hexagonal Mg1 Mn1 Se6 Zn4 (space group P-6); hybrid DFT (HSE06); total magnetic moment per atom: 0.42 μB/atom
ScLiHfSe4 (space group Imma); BLYP; mean atomic volume: 25.7 Å³ per atom
tetragonal Ga1 Pt1 Si1 (space group P4/nmm), neutral Ga on the Si site (Ga_Si), 24-atom supercell; DFT (r2SCAN); average DOS within approximately ±0.4 eV of the Fermi level: 0.331 states/eV per atom
La3PSe2 (space group Immm); DFT (PBEsol); mean atomic volume: 27.1 Å³ per atom